{"formula": "AuAl2", "sg": "Fm-3m", "case": "Rh-on-Al substitution, rich limits set by the pure elements or spontaneous vacancies, ignoring other compounds", "xc": "optB86b-vdW on r²SCAN geometries", "remark": "not checked against measurements", "dissolution energy of Rh from bulk Rh (Au-rich) [eV]": 0.40, "dissolution energy of Rh from bulk Rh (Al-rich) [eV]": 1.06}
{"formula": "reaction N2H4* → 2 NH2* on Rh(111) precovered with 1.9 (MeCp) per nm²", "case": "1.57 nm² cell", "xc": "RPBE//rev-vdW-DF2", "reaction barrier measured from the adsorbed reactant [eV]": 0.57, "reverse activation energy relative to the separately adsorbed products [eV]": 1.87}
{"formula": "AlN(0001)-(2×2):H with N adatoms", "case": "reaction Ga(C2H5)3(g) + H* → Ga(C2H5)2* + C2H6(g) (exchange with a surface group; the molecule's C atom bonds to the surface group's H atom, and the rest of the molecule stays on the surface) at a surface N adatom, 1.00 nm² cell", "xc": "r²SCAN+rVV10", "change in zero-point energy on adsorption, before reaction [eV]": 0.00, "ΔZPE of reaction (separated reactants → separated products) [eV]": -0.01}
{"formula": "Ta2N", "sg": "P-3m1", "case": "isolated [2-1-10] wire in vacuum, 1.08 nm in diameter,, 21 atoms per repeat, as Ta14N7", "xc": "DFT (r2SCAN)", "remark": "magnetic here, unlike the bulk, perhaps spuriously", "average relaxation-induced bond strain with respect to the ideal as-cut geometry [%]": -1.6, "maximum transverse internuclear separation d_max in the wire [angstrom]": 10.5}
{"formula": "β-Si3N4(0001) with surface densities of 6.0 nm⁻² for NH2 and 6.0 nm⁻² for NH", "case": "band of the umbrella of CH3 bonded to N (one mode per cell) at the reacting site after the step N-Hf(NH2)(NEtMe)2* + NH3 → N-Hf(NH2)2(NEtMe)* + HNEtMe (earlier: Hf(NEtMe)4 binds at N-H and loses NEtMe as HNEtMe, then NH3 replaces the grafted group's NEtMe with NH2, releasing HNEtMe), 1.5 nm² cell", "xc": "DFT-PBEsol", "remark": "not checked against measurements; the product may have lower forms; rough, from few k-points", "infrared intensity per cell, sum of the two in-plane polarizations [km/mol]": 5.3}
{"formula": "2H-WSe2", "sg": "P63/mmc", "case": "Cl-vacancy pair (Cl_Se–V_Se), 2H polytype, at the measured lattice, charge 0, C1 symmetry", "xc": "DFT (r2SCAN)", "mean separation of the defect's chlorine atom from 3 neighbouring tungsten atoms [angstrom]": 2.430, "total spin magnetic moment [μB]": 1}
{"formula": "TaC", "sg": "Fm-3m", "case": "free-standing 0.89 nm thick (100) film, 4 atomic layers, 300 K, current along [011]", "xc": "PBEsol + non-self-consistent spin-orbit coupling on rescaled r²SCAN geometries", "remark": "not checked against measurements", "ballistic electrical conductance per unit width with a rigid -0.2 eV shift of the Fermi level [G₀/nm]": 10.3, "ballistic electrical conductance per unit width with a rigid -0.1 eV shift of the Fermi level [G₀/nm]": 11.2, "ballistic electrical conductance per unit width with a rigid +0.1 eV shift of the Fermi level [G₀/nm]": 11.7, "ballistic electrical conductance per unit width with a rigid +0.2 eV shift of the Fermi level [G₀/nm]": 11.9}
{"formula": "a single Cr adatom at an A step (with a square microfacet) of Pt(111)", "xc": "transition-state theory on RPBE with PBEsol's prefactor", "remark": "the same calculation in r2SCAN+rVV10 missed its lab check on barriers", "hopping rate per path along the step edge, at its foot, at 25 °C [s⁻¹]": 400, "hopping rate per path along the step edge, at its foot, at 100 °C [s⁻¹]": 46000, "hopping rate per path along the step edge, at its foot, at 250 °C [s⁻¹]": 1e+07, "hopping rate per path along the step edge, at its foot, at 400 °C [s⁻¹]": 2e+08}
{"formula": "reaction Ti(CH3)Cl3* → Ti(CH3)Cl2* + Cl* on Al-terminated γ-TiAl(110) precovered with 8.8 Cl per nm²", "case": "1.37 nm² cell", "xc": "RPBE//rev-vdW-DF2", "remark": "the surface itself rearranges; counts from the reactant's rearranged layer; the top may be too high, as its layer is in a higher form than the reactant's; the search may have missed a lower arrangement of the layer; may include a further rebuilding of the surface; the layer is metastable; only an estimate, as no saddle converged", "saddle-point energy with respect to the gaseous reactant [eV]": 4.93}
{"formula": "interfacial Cr in the Cu(111)/bcc-Ta(110) coincidence-lattice supercell", "case": "one solute atom per 0.78 nm², matched at 14:10 surface cells, rotated by 10.2°, Ta strained by 3.1% and -2.7%", "xc": "RPBE", "remark": "the same calculation in r2SCAN missed its lab check; an idealized interface, with no sites tried inside the Ta; the conductor would break within itself first", "Rice-Wang ΔW_sep per solute, solute retained on the cleaved Cu surface (< 0 embrittling) [eV]": 0.34}
{"formula": "Zr-for-Zn substitution at the (21-30) 180° domain wall of wurtzite-structure ZnO", "case": "an IDB* with a kink every 2½ cells, whose step moves those kinks, charge +2, one defect per 89 Å² of wall", "xc": "r²SCAN+rVV10", "remark": "not checked against measurements; uncorrected for its images' field, which can attract the wall", "energy barrier for the DW to step through the point defect, easy direction of motion [eV]": 0.076, "migration barrier for the domain-wall step through the defect, harder direction [eV]": 0.078, "overall activation energy for the domain wall to cross the defect, easier direction [eV]": 0.757, "overall DW propagation barrier across the defect site (harder direction) [eV]": 0.760}
{"formula": "TiN(111), with a full layer of O in the places of the next N, and H on one O in three", "case": "C atom (in C12H35HfN4; bonded to 3 H and C; one of 4 alike) of reacted Hf(NEtMe)4 (turned into C12H35HfN4 (with H3 from the slab, on O)), coverage 0.62 per nm²", "xc": "r²SCAN ΔSCF on r²SCAN+rVV10 geometries", "remark": "not checked against measurements; an idealized termination; other products may be lower", "initial-state part of the C 1s shift (relative to C bonded to 3 H and C in gaseous Hf(NEtMe)4, after adding the adsorbate-free surface's work function) [eV]": 1.17}
{"formula": "O vacancy with added 2 H near the interface of SiO2 on Si(001) (model 3)", "case": "1.8 Å into the amorphous SiO2 from interface 1", "xc": "DFT (r2SCAN)", "remark": "one site in one model; one charge is only metastable; the passivant doesn't stay bonded at the defect; its depth differs with its charge; the same calculation in HSE06 missed its lab check", "+2/0 trap level above the silicon valence band edge [eV]": -1.44, "+1/0 trap level above the silicon valence band edge [eV]": -3.15}
{"formula": "hydrogen loss from adsorbed CH3CH2I (CH3CH2I* → CH3CHI* + H*) on the Ir(111) slab carrying 1.9 preadsorbed C5H4Me groups per nm²", "case": "1.61 nm² cell", "xc": "RPBE//rev-vdW-DF2", "remark": "the barrier may be too high, as the path starts above the reactants' lowest state; any barrier to entering the layer is left out", "saddle-point energy with respect to the gaseous reactant [eV]": 1.64}
{"formula": "(01-12) face of α-AlF3 after addition of one AlF3 formula unit", "case": "ligand transfer F* + SOCl2 → Cl* + SOFCl, which hands Cl to the added Al atom (originally bonded to 5 F), 1.92 nm² cell", "xc": "rev-vdW-DF2//r²SCAN+rVV10", "remark": "not checked against measurements", "adsorption energy before reaction (negative if bound) [eV]": -1.24, "energy change of reaction, separated reactants to products after desorption [eV]": 0.54, "ΔE_rxn (separated reactants → adsorbed products, before desorption) [eV]": -0.65, "ΔE_des of the gaseous product [eV]": 1.19, "energy change of reaction at infinite separation of reactants and products, using the lowest-energy form of the surface found [eV]": 0.33}
{"formula": "RuSi", "sg": "Pm-3m", "case": "Rh migration by the interstitial mechanism", "xc": "optB86b-vdW on r²SCAN geometries", "remark": "not checked against measurements", "barrier to long-range 3D migration [eV]": 0.51, "solution energy at the highest saddle point, relative to bulk Rh [eV]": 7.02}
{"formula": "Cu", "sg": "Fm-3m", "case": "substitutional Mn-Mn pair on Cu sites, 108-site supercell", "xc": "RPBE on rescaled r²SCAN geometries", "remark": "the same calculation in r2SCAN missed its lab check on indium's pairs in Cu and Ag", "Eb of the most stable configuration found (Eb > 0 for attraction) [eV]": 0.042}
{"formula": "dissociation of adsorbed AlH(CH3)2 into adsorbed Al(CH3)2 and H on Al/Sc-terminated Al3Sc(111) with 8.6 preadsorbed Cl atoms per nm²", "case": "1.16 nm² cell", "xc": "harmonic transition-state theory on RPBE//rev-vdW-DF2", "remark": "the saddle has no imaginary mode on a rigid slab; the layer rearranges into a higher form than its reference, and a lower one may exist; any barrier to entering the layer is left out", "log10 of the reactive sticking coefficient at 300 °C, neglecting site blocking by the layer": -3.9}
{"formula": "Si substituting for Al at the metastable form of the coincidence interface of Al-terminated θ-CuAl2(001) with Ta-terminated WC-type TaN(0001)", "case": "one solute atom per 1.08 nm², matched at 3:15 surface cells, rotated by 15°, TaN strained by 0.1% and -3.7%", "xc": "DFT (r2SCAN)", "remark": "this method missed its lab check; an idealized interface, with no sites tried inside the TaN; the clean interface may be only metastable; the fracture surfaces are metastable; the host has moments that may be an artifact; the conductor would break within itself first", "effect of solute on work of separation, per solute atom, Rice-Wang (positive = cohesion-enhancing, negative = embrittling), CuAl2-side fracture surface carrying the solute [eV]": -0.38, "segregation-induced change in W_sep per unit area (solute staying on the CuAl2 fracture surface) [J/m^2]": -0.06}
{"formula": "self-trapped holes (a peroxide at charge +2) in amorphous InGaZnO4 (cooled at 270 K/ps)", "case": "Fermi level at the conduction band minimum, against the perfect film", "xc": "hybrid DFT (HSE06)", "remark": "a learned potential made the glass; not checked against measurements, and a related check on crystals missed", "standard deviation over sites of the formation energy at the VBM, charge +2 [eV]": 0.38}
{"formula": "amorphous mixed oxide of indium, gallium and zinc in the atomic proportions 1:1:4", "case": "In atom (neighbours O at 2.03, 2.15, 2.19 and 2.26 Å; H at 1.78 Å; nearest metal Zn at 3.00 Å; 1.78 Å from the defect) at an O vacancy with one H 2.5 Å away (charge 0; as H on metal; the missing O was bonded to 1 In, 1 Ga and 2 Zn; the metals nearest to the vacant site are Ga at 1.8 Å, Zn at 2.1 Å, In at 2.4 Å, Zn at 2.5 Å and Ga at 3.3 Å)", "xc": "LAK on r²SCAN geometries", "remark": "a learned potential made the glass; this form is never the stable one in HSE06", "l = 0 component of the spin population in the atom's PAW augmentation sphere [electrons]": -0.003, "p component of the local spin magnetization in the PAW sphere [electrons]": 0.000, "d-projected spin population within the atomic PAW sphere [electrons]": 0.004}
{"formula": "the gas-phase ligand exchange ReF6 + SiH(CH3)3 → ReHF5 + SiF(CH3)3", "xc": "PBE0-D3(BJ)//ωB97X-D3(BJ)", "remark": "not checked against measurements; strong spin-orbit coupling is left out", "reaction enthalpy ΔHr (298 K) [kJ mol⁻¹]": -63.7}
{"formula": "amorphous mixed oxide of indium, gallium and zinc in the atomic proportions 2:3:1", "case": "Zn atom (bonded to 5 O; to 4 O without the defect; 2.58 Å from the defect) at an O vacancy (charge +2; the missing O was bonded to 2 In, 1 Ga and 1 Zn; nearest metals In at 2.1 Å, Ga at 2.2 Å, In at 2.3 Å, Zn at 2.6 Å and In at 3.2 Å)", "xc": "DFT (r2SCAN)", "remark": "such values missed their lab check; a learned potential made the glass", "⁶⁷Zn quadrupolar coupling constant C_Q [MHz]": 14.3, "asymmetry ηQ of the quadrupole coupling tensor": 0.30}
{"formula": "α-GaN", "case": "B-N pair (B_Ga–N_i), charge +2, Cs symmetry, local vibrational mode: the 10th highest of 11, in a phonon gap", "xc": "DFT (r2SCAN)", "remark": "its lab check passed, but had no case like this", "harmonic vibrational wavenumber [cm^-1]": 415, "ω_harm (defect B: ¹¹B → ¹⁰B) [cm^-1]": 419, "harmonic vibrational frequency with one ¹⁴N atom 1.46 Å from the defect's B replaced by ¹⁵N [cm^-1]": 407}